{"formula": "a-SiO2 slab with 4.1 surface OH per nm²", "case": "reaction Mo(C6H6)2 → Mo(C6H6)* + C6H6, 1.45 nm² cell", "xc": "r2SCAN+rVV10", "remark": "one patch of a glass that a learned potential made; the slab has a lower form", "Mo–O separation at the saddle point for the bond that forms [Å]": 2.66, "smallest of the 6 scissile molybdenum–carbon bond distances at the transition state [Å]": 2.25, "longest of the 6 scissile Mo–C bond lengths in the TS geometry [Å]": 3.00, "TS imaginary frequency (lower bound) [cm⁻¹]": 103}
{"formula": "protolytic ligand substitution of TiF4(g) with HN(CH3)2(g) that produces Ti(N(CH3)2)F3(g) and releases HF(g)", "xc": "PW6B95-D3(BJ)//ωB97X-D3(BJ)", "remark": "the same calculation in ωB97M-V missed its lab check on activation energies; the saddle lies below the separated products", "activation enthalpy at 298 K relative to the separated reactants on the singlet surface [kJ mol⁻¹]": 59.9}
{"formula": "interfacial Pd in the Cu(111)/Ta-TaN(0001) coincidence interface (Ta-terminated TaN, WC structure type)", "case": "one solute atom per 0.66 nm², matched at 4:3 surface cells, rotated by 30°, TaN strained by -0.6% and -0.6%", "xc": "r2SCAN meta-GGA", "remark": "this method missed its lab check; an idealized interface, with no sites tried inside the TaN; the host has moments that may be an artifact; the conductor would break within itself first", "change in ideal work of separation per segregant atom, Rice-Wang thermodynamic model, segregant on the TaN fracture surface (negative if embrittling) [eV]": -0.55, "shift in the work of separation per unit interface area due to segregation, for cleavage leaving the solute on TaN [J m-2]": -0.13}
{"formula": "gas-phase dissociation AlBr3(PMe3)⁻ → AlBr3⁻ + PMe3", "xc": "ωB97M-V//ωB97X-D3(BJ)", "remark": "not checked against measurements", "dissociation energy (T = 0 K) [eV]": 0.28}
{"formula": "CHC adsorbed on O-precovered Ru(0001) with 9.8 O atoms per nm²", "case": "1.02 nm² cell", "xc": "optB88-vdW//rev-vdW-DF2", "remark": "the same calculation in rev-vdW-DF2 missed its lab check on clean surfaces", "formation energy referenced to gas-phase CH4 and H2 [eV]": 3.27, "shift in adsorption energy vs. the clean surface (positive if weaker) [eV]": 1.31}
{"formula": "the aqueous cleavage of the Si-O bond of Si(OSiH3)F2-OSiH3 (a cluster model of SiO2) by HF with H3O⁺", "case": "3 further explicit waters, etchant at 1 mol/L, its parts already together, associative path", "xc": "ωB97M-V/C-PCM//B3LYP-D4", "remark": "this method missed its lab check", "ΔG‡ at 25 °C (maximum rise in G from the reactants or any prior minimum) [kJ mol⁻¹]": 70.6, "log10 of the Eyring rate constant per bond (s⁻¹) at 25 °C and 1 M preassociated etchant": 0.4}
{"formula": "Al-terminated (100) surface of CsCl-type NiAl with one Si adatom per supercell", "case": "131 Å² surface cell", "xc": "r2SCAN meta-GGA", "remark": "not checked against measurements", "share of surface-reflected electrons that conserve k∥": 0.78, "proportion of electrons scattered into another band on reflection": 0.03}
{"formula": "amorphous InGaZnO4 of low density (4.75 g/cm³)", "case": "O atom (bonded to 2 In and 1 Ga at 1.86 to 2.14 Å), defect-free, quenched sample 8", "xc": "HSE06 on r2SCAN geometries", "remark": "such values missed their lab check; a learned potential made the glass", "oxygen-17 quadrupolar coupling C_Q [MHz]": 4.94}
{"formula": "monoclinic HfO2", "sg": "P21/c", "case": "interstitial Ir, net spin 1 μB at charge +2 and 0 μB at charge +1", "xc": "HSE06 hybrid DFT", "remark": "the host also self-traps holes; such energies were too low in their lab check", "vertical emission energy for recombination of a valence band hole with the defect in charge state +1 [eV]": 1.41, "vertical hole photoionization energy of the defect in charge state +2 [eV]": 3.32}
{"formula": "polar Pca2₁ phase of HfO2 with 3.12 cat.% Sr and compensating vacancies on 1.56% of O sites", "case": "(001) film at -2% biaxial strain, one quasi-random Hf31SrO63 cell, uniform polarization reversal with the polar and spacer layers swapping roles", "xc": "r2SCAN+rVV10", "remark": "this method missed its lab check; real films switch at far lower fields", "homogeneous-switching coercive field from the path's steepest slope, forward [MV/cm]": 16.4, "homogeneous-switching coercive field from the path's steepest slope, backward [MV/cm]": 15.1}
{"formula": "a free-standing (100) film of 6 cation layers cut from monoclinic (P21/c) ZrO2", "case": "with 2 × (O replaced by NH) on each face per 28 Å² cell", "xc": "r2SCAN+rVV10", "remark": "the same calculation in HSE06 missed its lab check; sensitive to the arrangement of H; the k-mesh can miss a band edge", "depth of the bulk valence band maximum below the average of the two surface vacuum levels [eV]": 6.16}
{"formula": "zinc-blende SiGe", "sg": "F-43m", "case": "P on Ge's site next to a vacancy of Si, an ordered alloy, charge 0, spin 1/2, about Cs symmetry, nucleus: Si with 4 Ge at 2.39 to 2.43 Å, 5.91 Å from the atom with the most spin, mean of 2 alike", "xc": "r2SCAN on HSE06 geometries", "atomic spin population (Voronoi partitioning) [electrons]": 0.032}
{"formula": "a-Al2O3 slab with 7.2 surface OH per nm²", "case": "reaction MoCl5 → MoCl4* + Cl* at a full inhibitor layer of ethanethiol (bound by EtSH + OH* → C2H5S* + H2O; 4.5 per nm²), 1.11 nm² cell, gas at 10 Pa", "xc": "transition-state theory on r2SCAN+rVV10", "remark": "not checked against measurements; from a constrained structure, not a true saddle; one patch of a glass that a learned potential made; the slab has a lower form; with estimated vibrations", "log10 of the prefactor of the reaction from the adsorbed state in s⁻¹ at 400 °C": 13.2, "base-10 logarithm of the unimolecular rate constant from the adsorbed state in s⁻¹ at 400 °C": -3.9}
{"formula": "the reaction MoF6(g) + (CH3)2NNH2(g) → Mo(s) + 2 HCN(g) + 6 HF(g)", "xc": "rev-vdW-DF2", "remark": "this method missed its lab check, putting depositions too far uphill", "reaction energy (electronic) [eV]": 4.47, "ΔG_rxn (200 °C, each gas at 1 bar) [eV]": -0.14, "ΔG_rxn (300 °C, each gas at 1 bar) [eV]": -1.01, "ΔG_rxn (400 °C, each gas at 1 bar) [eV]": -1.89}
{"formula": "the gas-phase dissociative electron attachment e⁻ + PdCl → Pd + Cl⁻", "xc": "ωB97M-V//ωB97X-D3(BJ)", "remark": "not checked against measurements", "thermochemical threshold Eth(0 K) [eV]": -0.78}
{"formula": "the gas-phase dissociative electron attachment e⁻ + SiFBr2I → SiFBrI + Br⁻", "xc": "B2GP-PLYP-D3(BJ)//ωB97X-D3(BJ)", "remark": "not checked against measurements", "thermochemical threshold Eth(0 K) [eV]": 0.57}
{"formula": "isolated neutral Cr–W diatomic system", "case": "lowest electronic state found, relative to the separate atoms", "xc": "scalar-relativistic MP2", "remark": "not checked against measurements; lacks spin-orbit coupling, which matters here", "interaction energy at a separation of 1.1 Å [eV]": 63.58, "interaction energy at a separation of 2 Å [eV]": -0.510}
{"formula": "an isolated pair of neutral K and Re atoms", "case": "lowest electronic state found, the interaction energy over the bare nuclei's repulsion", "xc": "scalar-relativistic r2SCAN", "remark": "not checked against measurements", "φ(r = 0.3 Å)": 0.120, "φ(r = 0.35 Å)": 0.0933, "φ(r = 0.4 Å)": 0.0734, "φ(r = 0.45 Å)": 0.0580, "φ(r = 0.5 Å)": 0.0463, "φ(r = 0.6 Å)": 0.0307}
{"formula": "amorphous Si3N4 with surface densities of 4.3 NH2 and 4.3 NH per nm²", "case": "reaction [C5H9O2]* + MoO2Cl2 → Cl* + [C5H9O2]MoO2Cl at a full inhibitor layer of pivalic acid (bound by tBuCOOH + NH2* → C5H9O2* + NH3; 3.4 per nm²), 1.16 nm² cell, gas at 10 Pa", "xc": "transition-state theory on r2SCAN+rVV10", "remark": "not checked against measurements; a higher saddle may lie on the way; an unconfirmed saddle; its edge-sharing tetrahedra may be unusually reactive; one patch of a glass that a learned potential made; the by-product is still bonded; the slab has a lower form; with estimated vibrations", "log10 of the site-normalized net reaction rate in s⁻¹ at 250 °C, with competing channels neglected": -20.1, "log10 of the site-normalized net reaction rate in s⁻¹ at 400 °C, with competing channels neglected": -15.7, "log10 of the site-normalized net reaction rate in s⁻¹ at 550 °C, with competing channels neglected": -12.8}
{"formula": "amorphous In-Zn oxide (In:Zn = 1:2)", "case": "Zn atom (bonded to 5 O; 3.74 Å from the defect) at an O vacancy holding one H (charge +1; as H on metal; the missing O was bonded to 2 In and 2 Zn; nearest metals Zn at 1.9 Å, In at 2.1 Å, In at 2.3 Å, Zn at 2.9 Å and Zn at 3.5 Å)", "xc": "r2SCAN meta-GGA", "remark": "such values missed their lab check; a learned potential made the glass", "C_Q(⁶⁷Zn) [MHz]": 20.6, "η (EFG)": 0.52}
{"formula": "wurtzite AlN containing 8.33 at.% boron relative to total cations", "case": "stress-free, one quasi-random Al44B4N48 cell", "xc": "HSE06 hybrid DFT", "remark": "the same calculation in r2SCAN+rVV10 missed its lab check", "ε∞,⊥": 4.20, "out-of-plane optical dielectric constant (parallel to c)": 4.38}
{"formula": "the reaction CH3NCH* → CH3N* + CH* on Si-terminated hexagonal MoSi2(10-11)", "xc": "optB88-vdW//rev-vdW-DF2", "remark": "not checked against measurements", "reaction energy with each species adsorbed separately [eV]": -0.30}
{"formula": "the aqueous conversion of [MoF5(H2O)] (octahedral, doublet) to [MoF5(H2O)2] (capped trigonal prismatic, doublet)", "case": "balanced by liquid water", "xc": "ωB97M-V/SMD//B3LYP-D4 with no outer waters", "remark": "not checked against measurements", "standard free energy change ΔG° at 25 °C [kJ mol⁻¹]": 25.5}
{"formula": "amorphous Ga2O3", "case": "Ga atom (bonded to 4 O at 1.80 to 1.89 Å) (the higher in coupling of 2 such), defect-free, quenched sample 3", "xc": "HSE06 on r2SCAN geometries", "remark": "such values missed their lab check; a learned potential made the glass", "C_Q (e²qQ/h) of ⁷¹Ga [MHz]": 24.3}
{"formula": "Al(C2H5)F on the Al/Rh-terminated (110) surface of RhAl", "xc": "rev-vdW-DF2", "d(Al–F) in the adsorbate [Å]": 1.83}
{"formula": "the reaction Al(N(CH3)2)2I* → Al(N(CH3)2)I* + N(CH3)2* on Al/Sc-terminated Al3Sc(111)", "xc": "harmonic transition-state theory on RPBE//rev-vdW-DF2", "log10 of the rate constant of the forward reaction in s⁻¹ at 200 °C": 6.0, "log10 of the rate constant of the forward reaction in s⁻¹ at 300 °C": 7.2, "log10 of the rate constant of the forward reaction in s⁻¹ at 400 °C": 8.1, "log10 of the reverse rate coefficient in s⁻¹ per surface site at 300 °C, for unit coverages of the reacting species": 5.3, "log10 of the reactive sticking probability at 300 °C": -8.2}
{"formula": "bixbyite indium sesquioxide", "sg": "Ia-3", "case": "F_O-Zn_In associate, charge 0, on the In site with 6 O at 2.13 to 2.23 Å, atom: F with 3 In at 2.18 to 2.34 Å, 1 Zn at 2.61 Å and 3 O at 2.73 to 2.80 Å, part of the defect", "xc": "PBEsol ΔSCF on r2SCAN geometries", "remark": "such values missed their lab check, which had only other elements", "F 1s core-level binding energy shift relative to substitutional F on the O site in charge state +1 [eV]": -0.65}
{"formula": "gaseous ethoxytrimethylsilane (SiMe3(OEt))", "case": "C atom (bonded to 3 H and Si; one of 3 alike), isolated molecule", "xc": "PBEsol ΔSCF on r2SCAN+rVV10 geometries", "carbon 1s ionisation energy referred to the vacuum level and calibrated against one measured line [eV]": 289.84, "C 1s binding energy shift relative to C bonded to 4 H in gas-phase CH4 [eV]": -1.00}
{"formula": "gas-phase reaction GeCl3(NEt2) → GeCl2(NEt2) + Cl", "xc": "a collision-limit estimate on ωB97M(2)//PBE0-D3(BJ)", "remark": "not checked against measurements", "log₁₀ of the upper-bound high-pressure-limit rate coefficient in s⁻¹ at 200 °C": -23.8, "log₁₀ of the upper-bound high-pressure-limit rate coefficient in s⁻¹ at 300 °C": -16.6, "log₁₀ of the upper-bound high-pressure-limit rate coefficient in s⁻¹ at 400 °C": -11.6}
{"formula": "tungstic oxide", "sg": "P21/c", "case": "Mg_W", "xc": "DD-RSH-CAM", "remark": "this charge state isn't settled", "nearest-neighbor Mg-O distance (charge state -1) [Å]": 1.89, "distance of the Mg atom from the lattice site, charge -1 [Å]": 0.47, "nearest-neighbor Mg-O distance (charge state -4) [Å]": 1.97, "distance of the Mg atom from the lattice site, charge -4 [Å]": 0.09}
{"formula": "Si DB with three Si nearest neighbours near the interface of Si(001)/SiO2/HfO2", "case": "0.6 Å into the Si from interface 4, the lower (001) face of Si against SiO2, total charge 0, reaction: Si• + NH3 → Si-NH2 + H", "xc": "r2SCAN + harmonic transition-state theory", "remark": "one path at one site in one model; the released atom ends up bonded, not free; the bonds that change differ from those named; only H's modes are counted; no tunnelling; not checked against measurements", "KIE (kH/kD) of the forward reaction at 125 °C": 7.2, "KIE (kH/kD) of the forward reaction at 400 °C": 3.1}
{"formula": "Ru substituting for Al at the Σ9 (221)[1-10] symmetric tilt grain boundary in CsCl-type RuAl", "case": "one antisite atom per 0.80 nm²", "xc": "RPBE", "remark": "not checked against measurements", "ΔW_sep per antisite atom (Rice-Wang, negative for embrittlement), antisite atom in its lowest-energy site on either fracture surface [eV]": 0.18}